Simulation summary

[MACE-MPA-0 (machine-learned potential)] ZnSnO3 [C2/m, monoclinic]: Hill shear modulus = 46.15 GPa, Young's modulus E in the Hill approximation = 122.8 GPa, isotropic Poisson ratio (VRH) = 0.331, longitudinal sound velocity vl (polycrystalline) = 5.498 km s⁻¹, shear sound speed (polycrystalline) = 2.764 km s⁻¹, Debye temperature from elastic wave velocities = 394.9 K